DFT results

1. amorphous indium gallium zinc oxide (In:Ga:Zn = 1:2:1 in atomic ratio) with interstitial oxygen, -1 charge state, O coordinated to three Ga atoms at 1.88, 1.90 and 1.96 Å: r²SCAN (remark: a learned potential made the glass) Bader charge of that O -1.27 e
2. a-In2O3 with interstitial O, -1 charge state, O coordinated to three In atoms at 2.15, 2.23 and 2.47 Å: r²SCAN (remark: a learned potential made the glass) Bader charge of that O -0.90 e